DFT results

Crystal; System; Method; Remark; Work function after adsorption [eV]
bare Ru(0001); intact adsorbed GaMe3, coverage 0.99 per nm²; r2SCAN on r2SCAN+rVV10 geometries; at best metastable, as a reacted form is lower; 4.19